DFT results

As measured, TiO2 (anatase, I41/amd) has a hole mass of 0.8 m_e (298 K). With DFT-LDA, we obtain for TiO₂ (titanium dioxide) (Pnma) (remark: doubtful) a hole mass (harmonic mean over directions) of 3.056 m_e.
Calculations on HfZrO₄ (HZO) (P2₁) with DFT (PBEsol) (remark: doubtful) yield a hole mass (harmonic mean over directions) of 2.671 m_e.
With WC, we obtain for an atomically thin sheet of GeS (germanium monosulfide) a hole mass (harmonic mean over directions) of 0.188 m_e.
Calculations on Zn₂GaAl₃O₈ (Cm) with vdW-DF-C09 (remark: doubtful) yield a hole mass (harmonic mean over directions) of 1.516 m_e.
Calculations on Ca2InTaO6 (I4/m) with DFT (PBEsol) (remark: doubtful) yield a hole mass (harmonic mean over directions) of 4.427 m_e.
Calculations on LaYO₃ (lanthanum yttrium oxide) (P3m1) ((101̄0) biaxial strain, ε = +1.5%) with r2SCAN meta-GGA (remark: doubtful) yield a hole mass (harmonic mean over directions) of 1.218 m_e.
Calculations on InGaS2 (R3m) with DFT-LDA yield a hole mass (harmonic mean over directions) of 0.245 m_e.
With revPBE, we obtain for tetragonal perovskite BTO ((100) biaxial strain, ε = +1.5%) (remark: doubtful) a hole mass (harmonic mean over directions) of 1.207 m_e.
Calculations on HfZrSnO₆ (P3m1) with r2SCAN+rVV10 yield a hole mass (harmonic mean over directions) of 0.979 m_e.
Calculations on In₄Se₃S (R3m) (at 1 GPa) with PBE+D3(BJ) (remark: doubtful: the gap is so narrow that the bands may be inverted) yield a hole mass (harmonic mean over directions) of 0.086 m_e.
With DFT-LDA, we obtain for diopside (CaMgSi2O6) (C2/c) (remark: doubtful) a hole mass (harmonic mean over directions) of 2.011 m_e.
Calculations on WMoO₆ (Pmc2₁) ((001) biaxial strain, ε = +1.5%) with rev-vdW-DF2 yield a hole mass (harmonic mean over directions) of 1.819 m_e, an energy relative to the unstrained cell of 4.858 meV/atom and a mean in-plane stress, positive in tension of 4.092 GPa.